First-principles data

1. cubic GaP, S dopant on a P site paired with a Ga vacancy defect, charge 0, spin 1, about C3v symmetry, nucleus: Ga with 4 P at 2.36 Å, 4.59 Å from the atom with the most spin, mean of 6 alike: DD-PBE0 on HSE06 geometries (remark: the isotropic part lacks core polarization) ⁶⁹Ga isotropic hyperfine coupling -4.36 MHz, dipolar hyperfine coupling T(⁶⁹Ga) (A∥ = A_iso + 2T) -0.12 MHz